First-principles data

At the r²SCAN+U level, Mn2SiO4 olivine shows a theoretical band gap of 2.80 eV.
According to r2SCAN meta-GGA, Eu3Dy2Si3 in P63/mcm (remark: 4f levels left out) has a theoretical band gap of 0.00 eV.
At the r2SCAN meta-GGA level, Sc4N in P4/mmm shows a theoretical band gap of 0.00 eV.
According to r²SCAN+rVV10, BiScSe3 in R3m has a theoretical band gap of 1.45 eV.
At the r2SCAN meta-GGA level, Sr3V2MoGe3 in Pmmn shows a theoretical band gap of 0.00 eV.
According to r²SCAN+U, Ni2ZrO5 in P21/c has a theoretical band gap of 0.00 eV.
According to r2SCAN meta-GGA, InGe3N5 in P21 has a theoretical band gap of 1.51 eV.
According to HSE06 hybrid DFT, CsICl2 in R-3m has a theoretical band gap of 3.34 eV.
At the HSE06 hybrid DFT level, LiMnAs in F-43m shows a theoretical band gap of 1.68 eV.
According to r2SCAN meta-GGA, NaWSi2 in P4/nmm has a theoretical band gap of 0.00 eV.
According to r2SCAN meta-GGA, Ca3O2 in P63/mcm has a theoretical band gap of 0.00 eV.
At the r²SCAN+rVV10 level, Cu5InSe4 in P1 shows a theoretical band gap of 0.00 eV.